First-principles data

crystal & case & theory & remark & log10 of the pseudo-first-order rate constant in s⁻¹ at 100 Pa of co-reactant and 200 °C & log10 of the pseudo-first-order rate constant in s⁻¹ at 100 Pa of co-reactant and 300 °C & log10 of the pseudo-first-order rate constant in s⁻¹ at 100 Pa of co-reactant and 400 °C \\
\hline
gas-phase reaction Ir(Me-amd)3 + H2O → Ir(OH)(Me-amd)2 + HMe-amd & Me-amd: N,N'-dimethylacetamidinato & transition-state theory on r²SCAN-D4//PBE0-D3(BJ) & not checked against measurements; the saddle lies below the separated products; the barrier from the reactants' complex may be much higher & -3.9 & -2.9 & -2.1 \\